Calculated properties

Nb2FePdSn2 (#122) | GGA-PBE | net magnetic moment 0.0 μB/atom
BiHgS2Cl (C2/m) | vdW-DF3-opt2 | net magnetic moment 0.0 μB/atom
Na3Mn2Sn2S8 (#3) | GGA-PBE | net magnetic moment 0.0 μB/atom
Ca2VCl6 (#148) | GGA-PBE | net magnetic moment 0.3 μB/atom
NaPt2AlO6 (#193) | r²SCAN | net magnetic moment 0.0 μB/atom
YCd2 (#129) | r²SCAN | net magnetic moment 0.0 μB/atom
MnBO3 (C2/c) | HSE | net magnetic moment 0.0 μB/atom
Cs2CuO2 (I4/mmm) | HSE | net magnetic moment 0.0 μB/atom
CeRhBi (#62) | r²SCAN | net magnetic moment 0.0 μB/atom
TiIrO4 (Cmmm) | r²SCAN | net magnetic moment 0.0 μB/atom
BeSiN2 (Pm) | HSE | net magnetic moment 0.0 μB/atom
tin selenide (#36) | vdW-DF-cx | net magnetic moment 0.0 μB/atom
GaGe2Br4Cl3 (#2) | r2SCAN+D4 | net magnetic moment 0.0 μB/atom
MnSn4Te5 (#31) | r²SCAN | net magnetic moment 0.0 μB/atom
Ne2MoS2 (#164) | r2SCAN+rVV10 | net magnetic moment 0.0 μB/atom
SrBe3O4 (P-62c) | GGA-PBEsol | net magnetic moment 0.0 μB/atom
cobalt phosphoselenide (#29) | r2SCAN+rVV10 | net magnetic moment 0.0 μB/atom
LiMo4O8 (#3) | r2SCAN+U | net magnetic moment 0.1 μB/atom
Fe2ZnAl5 (#58) | r²SCAN | net magnetic moment 0.4 μB/atom
FeNbO4 (P-421m) | r2SCAN+U | net magnetic moment 0.0 μB/atom
Rb2LiGaF6 (#164) | r²SCAN | net magnetic moment 0.0 μB/atom
KTa(PO4)2 (#147) | r²SCAN | net magnetic moment 0.0 μB/atom
NaGeCl3 (P213) | r2SCAN+rVV10 | net magnetic moment 0.0 μB/atom
AuNbSe2 (#194) | r²SCAN | net magnetic moment 0.0 μB/atom